amorphous InGaZnO₄ cooled from the melt at 270 K/ps, O atom (bonded to 2 Ga and 2 Zn; 2.48 Å from the defect) at interstitial H (charge +1; as a hydroxyl; nearest metals Ga at 2.3 Å, Zn at 2.5 Å, Zn at 2.6 Å, Ga at 2.6 Å and Zn at 2.8 Å) | LAK on r2SCAN geometries (remark: such values missed their lab check; a learned potential made the glass; includes a lasting rearrangement of the glass) | ¹⁷O quadrupole coupling constant (C_Q): 3.57 MHz
clean, 2×1-reconstructed (001) face of silicon, band of the bend of GeH bonded to three Si (2 modes per cell) at the reacting site after the step SiH2Cl2(g) → SiHCl2* + H* (at neighbouring atoms of two dimers in one row (bare Ge and bare Ge)), cell area 2.4 nm² | DFT (PBEsol) (remark: not checked against measurements; the product may have lower forms) | integrated IR absorption intensity per cell, polarised along the surface normal: 0.0 km/mol
the gas-phase dissociative electron attachment e⁻ + CH3I → CH2I + H⁻ | r2SCAN-D4//ωB97X-D3(BJ) (remark: not checked against measurements) | minimum energy thermochemically required for the reaction at 0 K: 3.39 eV
aqueous conversion of [WF6(H2O)] (capped trigonal prismatic, singlet) to [WF6] (octahedral, singlet), any H2O consumed or released counted as liquid water | LC-ωPBE-D3(BJ)/SMD//B3LYP-D4 with no outer waters (remark: not checked against measurements) | standard free energy change ΔG° at 25 °C: -15.3 kJ/mol